Computed values

With DFT-LDA, we obtain for the Sb_{Sn} defect in hexagonal SnMoSe4 (P-6m2, No. 187) (1 in every 4 substituted) a density of states N(E) averaged over approximately E_F ± 0.4 eV of 0.352 states/eV per atom.
Calculations on a (100)-oriented monoclinic HfZr2Ti3N6 surface (C2/m, No. 12) (slab thickness = 9.3 Å) with GGA-PBEsol yield a work function of 2.8 eV.
Calculations on B5N3As2 (R3m) with GGA-PBEsol yield a lattice constant a of 2.908 Å and a cell length c of 36.02 Å.
Calculations on a neutral Ni vacancy (site 1 of 3) in Ti4PtNi3Si4 (Pm) (24-atom cell) with r²SCAN yield a density of states N(E) averaged over approximately E_F ± 0.4 eV of 0.535 states/eV per atom.